Q: What does r2SCAN+D3(BJ) give for Mg₇InSn₂ [I4/mmm]?
A: The density of states within about 0.2 eV of the Fermi level is 0.190 states/eV per atom.

Task: estimate the HSE12s result for the (11-20) surface of TiNb3C2P2 [P3m1] (4.9 Å film).
Answer: density of states within about 0.2 eV of the Fermi level 0.355 states/eV per atom

Q: What does r2SCAN+D3(BJ)-ATM give for a (110)-oriented surface of MgSc₃Pd₂ [P4/mmm] (t_film = 4.7 Å)?
A: The density of states within about 0.2 eV of the Fermi level is 0.959 states/eV per atom.

Q: What does GGA-PBEsol give for a (100)-oriented surface of USbSe [P4/nmm] (t_film = 8.2 Å)?
A: The density of states within about 0.2 eV of the Fermi level is 2.389 states/eV per atom and the spin polarisation near the Fermi level is 82.14 %.